Compound, Space group, System, Theory, Remark, Result, expt.
CdGaON, Pmn21, -, r²SCAN, -, formation energy -0.9 eV per atom, -
TiVFe6, No. 123, -, r²SCAN, -, density 7.35 g/cm³; energy above competing phases 28 meV/atom; cohesive energy 4.79 eV/atom; states at Fermi level 0.45 per eV per atom, -
Cu2Sn, No. 194, -, "r²SCAN, for the best-conducting or the mean polarisation", -, energy of the lowest plasmon for the best-conducting or the mean polarisation 12.49 eV, -
Mn3FeGe2, Amm2, (211) surface, r²SCAN, -, surface energy 1.2 J/m², -
(201) Ni2CrO2(BO3) ludwigite surface, -, -, r²SCAN+U, may be polar, surface energy 1.5 J/m², -
SrAlSi, No. 187, "gap: HSE06, wavelength: 365, period: 100, width: 30, height: 150", "PBEsol, with independent particles", -, film's refractive index n at 365 nm 3.00; film's extinction coefficient k at 365 nm 2.80, -
CaIr2Ge2, I4/mmm, -, r²SCAN, -, magnetic moment 0.0 μB per atom, -
Al4C2SeS, No. 82, -, rev-vdW-DF2, -, volume 16 Å³ per atom, -
perovskite GdScO3, -, -, r²SCAN+rVV10, -, shear modulus 90 GPa; Young's modulus 232 GPa, -
CdInSbTe, No. 24, -, r²SCAN+rVV10, -, volume 35 Å³ per atom, -
NaInSe2, R-3m, "temperature: 300, carriers: electrons, doping: 19", AMSET in r²SCAN with spin-orbit coupling, -, mobility of electrons at 300 K by AMSET 49 cm²/(V s); Seebeck coefficient with 10¹⁹ electrons per cm³ at 300 K by AMSET -258 μV/K; peak power factor with electrons at 300 K by AMSET 22.1 μW/(cm K²), -
4Hc-TaSe2, No. 186, -, vdW-DF3-opt2, -, density 8.65 g/cm³; energy above competing phases -54 meV/atom; states at Fermi level 0.87 per eV per atom, "TaSe2 (2H, P63/mmc): density = 8.66 g/cm³"
AgCuZnSnTe4, No. 82, -, Boltzmann equation in r²SCAN, without scattering by electrons, ratio of the lattice thermal conductivity in r2SCAN at 300 K in the best direction to that in the worst 1.2; lattice thermal conductivity in r2SCAN at 300 K in the worst direction 3.04 W/(m K); mean lattice thermal conductivity at 300 K by the Boltzmann equation in r2SCAN 3.45 W/(m K), -
Cr3S4-type FeTi2S4, C2/m, -, r²SCAN, -, formation energy -1.3 eV per atom, -
scheelite-type LiScF4, -, -, "HSE06 with independent particles, at 193 nm", -, "birefringence at 193 nm, if that lies below the direct gap, on HSE06's bands 0.008; refractive index at 193 nm, if that lies below the direct gap, on HSE06's bands 1.62", -
Y5S6, No. 12, -, r²SCAN+rVV10, -, magnetic moment 0.0 μB per atom, -